Q: What does PBEsol give for ScAl$_2$Ge (I4/mmm, tetragonal)?
A: The logarithmic average phonon frequency ω$_{log}$ is 19.4 meV and the electron–phonon coupling constant times mean square phonon energy is 163 meV².

Q: What does r²SCAN give for Sc$_4$GaS$_3$ (R$\bar{3}$m, rhombohedral) (spin-orbit: if heavy)?
A: The logarithmic average phonon frequency ω$_{log}$ is 16.0 meV, the r2SCAN London penetration depth λ$_L$ in the clean limit, including any SOC correction is 65 nm, the coherence length ξ of the defect-free superconductor from r2SCAN, with any correction for spin-orbit interaction is 247 nm, the relative spread of the superconducting gap over the Fermi surface (r2SCAN, with any SOC correction) is 66 % and the r2SCAN λ⟨ω²⟩ with spin-orbit correction where applied is 241 meV².

Q: What does r²SCAN give for Sc$_2$MgO (P6$_3$/mmc, hexagonal) (spin-orbit: if heavy)?
A: The logarithmic average phonon frequency ω$_{log}$ is 25.7 meV and the r2SCAN λ⟨ω²⟩ with spin-orbit correction where applied is 274 meV².

Task: estimate the PBEsol result for B20 TcSi.
Answer: logarithmic average phonon frequency ω$_{log}$ 22.3 meV, London magnetic penetration depth of the defect-free crystal 76 nm, ξ$_{clean}$ 182 nm, Fermi-surface variation of the superconducting energy gap Δ 31 % and electron–phonon coupling constant times mean square phonon energy 330 meV²

Task: estimate the PBEsol result for Y$_2$SCl$_2$ (R$\bar{3}$m, rhombohedral).
Answer: logarithmic average phonon frequency ω$_{log}$ 12.9 meV, London magnetic penetration depth of the defect-free crystal 72 nm, ξ$_{clean}$ 374 nm, Fermi-surface variation of the superconducting energy gap Δ 61 % and electron–phonon coupling constant times mean square phonon energy 156 meV²

Task: estimate the PBEsol result for AgCd5 (Cm).
Answer: logarithmic average phonon frequency ω$_{log}$ 9.2 meV and electron–phonon coupling constant times mean square phonon energy 30 meV²

Q: What does PBEsol give for CaRh$_2$ (Fd$\bar{3}$m, cubic)?
A: The logarithmic average phonon frequency ω$_{log}$ is 11.6 meV, the London magnetic penetration depth of the defect-free crystal is 70 nm, the ξ$_{clean}$ is 9 nm, the Fermi-surface variation of the superconducting energy gap Δ is 16 % and the electron–phonon coupling constant times mean square phonon energy is 253 meV².

Q: What does PBEsol give for LaRhGa4Ge2 (P4/mmm)?
A: The logarithmic average phonon frequency ω$_{log}$ is 9.7 meV, the London magnetic penetration depth of the defect-free crystal is 67 nm, the ξ$_{clean}$ is 338 nm, the Fermi-surface variation of the superconducting energy gap Δ is 25 % and the electron–phonon coupling constant times mean square phonon energy is 115 meV².

Q: What does PBEsol give for Zr3In (Pm-3m)?
A: The logarithmic average phonon frequency ω$_{log}$ is 14.8 meV, the London magnetic penetration depth of the defect-free crystal is 60 nm, the ξ$_{clean}$ is 2404 nm and the electron–phonon coupling constant times mean square phonon energy is 101 meV².

Q: What does PBEsol give for Sc$_3$TaN$_4$ (Cmmm, orthorhombic)?
A: The logarithmic average phonon frequency ω$_{log}$ is 32.8 meV, the London magnetic penetration depth of the defect-free crystal is 41 nm, the ξ$_{clean}$ is 469 nm, the Fermi-surface variation of the superconducting energy gap Δ is 197 % and the electron–phonon coupling constant times mean square phonon energy is 972 meV².

Task: estimate the PBEsol result for NbO (Pm-3m).
Answer: logarithmic average phonon frequency ω$_{log}$ 26.7 meV, London magnetic penetration depth of the defect-free crystal 43 nm, ξ$_{clean}$ 419 nm, Fermi-surface variation of the superconducting energy gap Δ 97 % and electron–phonon coupling constant times mean square phonon energy 496 meV²

Task: estimate the PBEsol result for ordered Hf$_{0.8}$Zr$_{0.2}$N (R3m, rhombohedral).
Answer: logarithmic average phonon frequency ω$_{log}$ 26.2 meV, London magnetic penetration depth of the defect-free crystal 65 nm, ξ$_{clean}$ 33 nm, Fermi-surface variation of the superconducting energy gap Δ 73 % and electron–phonon coupling constant times mean square phonon energy 1237 meV²

Task: estimate the r²SCAN result for NiZnAl$_4$ (P4/mcc, tetragonal) (spin-orbit: if heavy).
Answer: logarithmic average phonon frequency ω$_{log}$ 13.3 meV, r2SCAN London penetration depth λ$_L$ in the clean limit, including any SOC correction 32 nm, coherence length ξ of the defect-free superconductor from r2SCAN, with any correction for spin-orbit interaction 1350 nm and r2SCAN λ⟨ω²⟩ with spin-orbit correction where applied 254 meV²

Q: What does PBEsol give for LaPd$_5$ (P6/mmm, hexagonal)?
A: The logarithmic average phonon frequency ω$_{log}$ is 8.3 meV, the London magnetic penetration depth of the defect-free crystal is 62 nm, the ξ$_{clean}$ is 253 nm, the Fermi-surface variation of the superconducting energy gap Δ is 116 % and the electron–phonon coupling constant times mean square phonon energy is 73 meV².

Task: estimate the r²SCAN result for NbMoB$_2$ (Amm2, orthorhombic) (spin-orbit: if heavy).
Answer: logarithmic average phonon frequency ω$_{log}$ 31.9 meV, r2SCAN London penetration depth λ$_L$ in the clean limit, including any SOC correction 41 nm, coherence length ξ of the defect-free superconductor from r2SCAN, with any correction for spin-orbit interaction 158 nm, relative spread of the superconducting gap over the Fermi surface (r2SCAN, with any SOC correction) 35 % and r2SCAN λ⟨ω²⟩ with spin-orbit correction where applied 905 meV²

Task: estimate the PBEsol result for NdZnGa$_3$ (I4mm, tetragonal).
Answer: logarithmic average phonon frequency ω$_{log}$ 10.4 meV and electron–phonon coupling constant times mean square phonon energy 64 meV²

Task: estimate the PBEsol result for Hf3Si2 (P4/mbm).
Answer: logarithmic average phonon frequency ω$_{log}$ 17.4 meV, London magnetic penetration depth of the defect-free crystal 61 nm, ξ$_{clean}$ 1696 nm and electron–phonon coupling constant times mean square phonon energy 211 meV²

Q: What does r²SCAN give for Mg2In7 (C2/m) (spin-orbit: if heavy)?
A: The logarithmic average phonon frequency ω$_{log}$ is 6.8 meV, the r2SCAN London penetration depth λ$_L$ in the clean limit, including any SOC correction is 34 nm, the coherence length ξ of the defect-free superconductor from r2SCAN, with any correction for spin-orbit interaction is 357 nm, the relative spread of the superconducting gap over the Fermi surface (r2SCAN, with any SOC correction) is 27 % and the r2SCAN λ⟨ω²⟩ with spin-orbit correction where applied is 70 meV².

Task: estimate the PBEsol result for CaPd$_4$P$_2$ (P4$_2$/mnm, tetragonal).
Answer: logarithmic average phonon frequency ω$_{log}$ 15.3 meV, London magnetic penetration depth of the defect-free crystal 62 nm, ξ$_{clean}$ 508 nm and electron–phonon coupling constant times mean square phonon energy 195 meV²

Q: What does PBEsol give for titanium nitride (TiN)?
A: The logarithmic average phonon frequency ω$_{log}$ is 36.2 meV, the London magnetic penetration depth of the defect-free crystal is 32 nm, the ξ$_{clean}$ is 71 nm, the Fermi-surface variation of the superconducting energy gap Δ is 41 % and the electron–phonon coupling constant times mean square phonon energy is 1252 meV².

Task: estimate the PBEsol result for CoIn$_3$ (P4$_2$/mnm, tetragonal).
Answer: logarithmic average phonon frequency ω$_{log}$ 10.6 meV and electron–phonon coupling constant times mean square phonon energy 37 meV²

Task: estimate the PBEsol result for Zr$_3$NbC$_4$ (R$\bar{3}$m, rhombohedral).
Answer: logarithmic average phonon frequency ω$_{log}$ 35.5 meV, London magnetic penetration depth of the defect-free crystal 58 nm, ξ$_{clean}$ 191 nm, Fermi-surface variation of the superconducting energy gap Δ 29 % and electron–phonon coupling constant times mean square phonon energy 1123 meV²

Q: What does PBEsol give for Y$_6$Ag$_2$In (Immm, orthorhombic)?
A: The logarithmic average phonon frequency ω$_{log}$ is 9.2 meV, the London magnetic penetration depth of the defect-free crystal is 134 nm, the ξ$_{clean}$ is 326 nm and the electron–phonon coupling constant times mean square phonon energy is 63 meV².

Q: What does PBEsol give for InZr$_3$N$_2$ (P6$_3$/mmc, hexagonal)?
A: The logarithmic average phonon frequency ω$_{log}$ is 27.3 meV, the London magnetic penetration depth of the defect-free crystal is 99 nm, the ξ$_{clean}$ is 37 nm, the Fermi-surface variation of the superconducting energy gap Δ is 62 % and the electron–phonon coupling constant times mean square phonon energy is 908 meV².

Q: What does PBEsol give for Ag$_3$SiS$_4$ (I$\bar{4}$2m, tetragonal)?
A: The logarithmic average phonon frequency ω$_{log}$ is 8.9 meV, the London magnetic penetration depth of the defect-free crystal is 117 nm, the ξ$_{clean}$ is 41 nm, the Fermi-surface variation of the superconducting energy gap Δ is 24 % and the electron–phonon coupling constant times mean square phonon energy is 331 meV².

Task: estimate the PBEsol result for Sc$_2$TiN$_3$ (I4/mmm, tetragonal).
Answer: logarithmic average phonon frequency ω$_{log}$ 37.9 meV, London magnetic penetration depth of the defect-free crystal 45 nm, ξ$_{clean}$ 1118 nm, Fermi-surface variation of the superconducting energy gap Δ 315 % and electron–phonon coupling constant times mean square phonon energy 833 meV²

Q: What does PBEsol give for YRhGa (Pnma, orthorhombic)?
A: The logarithmic average phonon frequency ω$_{log}$ is 11.6 meV, the London magnetic penetration depth of the defect-free crystal is 66 nm, the ξ$_{clean}$ is 296 nm, the Fermi-surface variation of the superconducting energy gap Δ is 41 % and the electron–phonon coupling constant times mean square phonon energy is 112 meV².

Task: estimate the PBEsol result for Ba$_6$Pd$_2$Ag (P$\bar{3}$1m, trigonal).
Answer: logarithmic average phonon frequency ω$_{log}$ 5.8 meV and electron–phonon coupling constant times mean square phonon energy 10 meV²

Q: What does PBEsol give for Pb$_2$La$_4$Cl$_3$ (P$\bar{3}$m1, trigonal)?
A: The logarithmic average phonon frequency ω$_{log}$ is 9.6 meV, the London magnetic penetration depth of the defect-free crystal is 136 nm, the ξ$_{clean}$ is 1409 nm and the electron–phonon coupling constant times mean square phonon energy is 58 meV².

Q: What does PBEsol give for TaV$_2$C (P4/nmm, tetragonal)?
A: The logarithmic average phonon frequency ω$_{log}$ is 23.1 meV, the London magnetic penetration depth of the defect-free crystal is 67 nm, the ξ$_{clean}$ is 138 nm, the Fermi-surface variation of the superconducting energy gap Δ is 69 % and the electron–phonon coupling constant times mean square phonon energy is 428 meV².

Q: What does PBEsol give for BaSmAl4 (F-43m)?
A: The logarithmic average phonon frequency ω$_{log}$ is 14.0 meV, the London magnetic penetration depth of the defect-free crystal is 60 nm, the ξ$_{clean}$ is 524 nm and the electron–phonon coupling constant times mean square phonon energy is 166 meV².

Q: What does PBEsol give for Zr$_2$TcRu (Fm$\bar{3}$m, cubic)?
A: The logarithmic average phonon frequency ω$_{log}$ is 19.3 meV and the electron–phonon coupling constant times mean square phonon energy is 80 meV².